Computed values

r2SCAN predicts that a freestanding 0.76 nm thick membrane with (100) surface orientation, made of Rh [Fm-3m] (4 atomic layers, with 6.9 F atoms/nm² adsorbed in an ordered layer on the top face, 300 K, current along [001]) (remark: not checked against measurements; magnetic here, unlike the bulk, perhaps spuriously; functionals differ widely on its moments) has a ballistic conductance per width (Fermi level shifted by -0.2 eV) of 16.7 G₀/nm, a ballistic conductance per width (Fermi level shifted by -0.1 eV) of 15.5 G₀/nm, a ballistic conductance per width (Fermi level shifted by +0.1 eV) of 13.7 G₀/nm and a ballistic conductance per width (Fermi level shifted by +0.2 eV) of 13.1 G₀/nm. r2SCAN predicts that a freestanding 0.71 nm thick membrane with (111) surface orientation, made of ScAl$_{3}$ [Pm-3m] (3 atomic layers, 300 K, current along [10-1]) (remark: not checked against measurements; very sensitive to the Fermi level) has a ballistic conductance per width (Fermi level shifted by -0.2 eV) of 4.48 G₀/nm, a ballistic conductance per width (Fermi level shifted by -0.1 eV) of 2.52 G₀/nm, a ballistic conductance per width (Fermi level shifted by +0.1 eV) of 4.41 G₀/nm and a ballistic conductance per width (Fermi level shifted by +0.2 eV) of 5.38 G₀/nm.